{"compound": "SrPdAgAs₂", "space_group": "P4/nmm, #129", "system": "(100) facet, 8.8-Å-thick slab", "method": "PBEsol", "density of states within about 0.2 eV of the Fermi level [states/eV per atom]": 0.372}
{"compound": "Sc₄Pd₂AuIn", "space_group": "R3̄m, #166", "system": "(112̄0) facet, 9.5-Å-thick slab", "method": "PBEsol", "density of states within about 0.2 eV of the Fermi level [states/eV per atom]": 0.820}